Simulation summary

According to r²SCAN, an ordered alloy with Si on 1 of 32 Ge sites in Ge (Fd-3m) (neutral Ge31Si cell of symmetry I-43m, in tension along [111], other stresses relaxed) has a d(Ge–Ge) (most elongated Ge–Ge bond, tensile strain ε = 12.5%) of 2.718 Å, a d(Ge–Ge) (most elongated Ge–Ge bond, tensile strain ε = 15%) of 2.786 Å, a d(Ge–Ge) (most elongated Ge–Ge bond, tensile strain ε = 17.5%) of 2.870 Å and a d(Ge–Ge) (most elongated Ge–Ge bond, tensile strain ε = 20%) of 2.953 Å.